Calculations on cubic CoSc3N (space group Pm-3m) with PET-OMat-S (machine-learned potential) yield a softest optical mode frequency at q = 0 (negative if unstable) of -37.59 1/cm.
Calculations on trigonal Pt3CuAl2 (space group P3m1) ((0001) in-plane biaxial strain of +2.4%) with GGA-PBEsol yield a softest optical mode frequency at q = 0 (negative if unstable) of 35.99 1/cm.
Calculations on tetragonal ZrZnGa2 (space group P4/mmm) with r²SCAN yield a softest optical mode frequency at q = 0 (negative if unstable) of 118.9 1/cm.
With GGA-PBEsol, we obtain for cubic NbPt3 (space group Pm-3m) (in the unit cell of NbCo3) a softest optical mode frequency at q = 0 (negative if unstable) of 207.0 1/cm.
Calculations on orthorhombic WAg2 (space group Immm) with PET-OMat-S (machine-learned potential) yield a softest optical mode frequency at q = 0 (negative if unstable) of 86.69 1/cm.
With PET-MAD-S 1.6 (machine-learned potential), we obtain for triclinic ZnTlAlSe3Te (space group P1) (biaxially strained by -1.5% in the (001) plane, cell otherwise fixed) a softest optical mode frequency at q = 0 (negative if unstable) of 56.84 1/cm.
Calculations on trigonal InAl3SbAs3 (space group P3m1) (biaxially strained by +3% in the (10-10) plane, cell otherwise fixed) with GGA-PBEsol yield a softest optical mode frequency at q = 0 (negative if unstable) of 40.36 1/cm.
With HSE, we obtain for tetragonal Pt3Cu (space group I4/mmm) (in the unit cell of Co3Cu) a softest optical mode frequency at q = 0 (negative if unstable) of 69.81 1/cm.